We ran DFT (r2SCAN) on V4Mo3Mn intermetallic in P4/mmm, tetragonal and found that its worst-axis resistivity scaling figure of merit ρ0 × λ is 29.1 ×10⁻¹⁶ Ω m².

When La2Ni2Ru intermetallic in C2/c, monoclinic is calculated with DFT (r2SCAN), the worst-axis resistivity scaling figure of merit ρ0 × λ is 28.0 ×10⁻¹⁶ Ω m².

When Mo2CrGa intermetallic in Ama2, orthorhombic is calculated with DFT (r2SCAN), the worst-axis resistivity scaling figure of merit ρ0 × λ is 16.1 ×10⁻¹⁶ Ω m².

We ran DFT (r2SCAN) on hafnium iron boride (Hf2FeB2) in Cmmm, orthorhombic and found that its worst-axis resistivity scaling figure of merit ρ0 × λ is 30.2 ×10⁻¹⁶ Ω m².

When Zr2GeC MAX phase in P63/mmc, hexagonal is calculated with DFT (r2SCAN), the worst-axis resistivity scaling figure of merit ρ0 × λ is 15.4 ×10⁻¹⁶ Ω m².

When Nb2W3Mo4 intermetallic in P-3m1, trigonal is calculated with DFT (r2SCAN), the worst-axis resistivity scaling figure of merit ρ0 × λ is 10.0 ×10⁻¹⁶ Ω m².

When Sc4IrPd2 intermetallic in R-3m, rhombohedral is calculated with DFT (r2SCAN), the worst-axis resistivity scaling figure of merit ρ0 × λ is 23.9 ×10⁻¹⁶ Ω m².

When ErCo6Ge6 in P6/mmm is calculated with DFT (r2SCAN), the worst-axis resistivity scaling figure of merit ρ0 × λ is 55.8 ×10⁻¹⁶ Ω m².

We ran DFT (r2SCAN) on beta-divanadium nitride in P-31m, trigonal and found that its worst-axis resistivity scaling figure of merit ρ0 × λ is 14.6 ×10⁻¹⁶ Ω m².

When La2NiPt3Ga4 intermetallic in P-4m2, tetragonal is calculated with DFT (r2SCAN), the worst-axis resistivity scaling figure of merit ρ0 × λ is 39.1 ×10⁻¹⁶ Ω m².

When Y6SnP2Te3 in C2/m, monoclinic is calculated with r2SCAN+rVV10, the worst-axis resistivity scaling figure of merit ρ0 × λ is 45.3 ×10⁻¹⁶ Ω m².

When NiTi4S8 in R-3m is calculated with DFT (r2SCAN), the worst-axis resistivity scaling figure of merit ρ0 × λ is 70.3 ×10⁻¹⁶ Ω m² and the spin polarization of the current is -43 %.

When strontium rhodium silicide (Sr3Rh3Si2) in Pnma, orthorhombic is calculated with DFT (r2SCAN), the worst-axis resistivity scaling figure of merit ρ0 × λ is 63.2 ×10⁻¹⁶ Ω m².

We ran r2SCAN+U on copper manganese oxide (CuMn2O6) in P-31m, trigonal and found that its worst-axis resistivity scaling figure of merit ρ0 × λ is 37.1 ×10⁻¹⁶ Ω m² and its spin polarization of the current is 100 %.

When Ni2AuAl3 intermetallic in P4/mmm, tetragonal is calculated with DFT (r2SCAN), the worst-axis resistivity scaling figure of merit ρ0 × λ is 10.1 ×10⁻¹⁶ Ω m².

We ran DFT (r2SCAN) on NiCu3Ga intermetallic in Cmcm, orthorhombic and found that its worst-axis resistivity scaling figure of merit ρ0 × λ is 11.9 ×10⁻¹⁶ Ω m².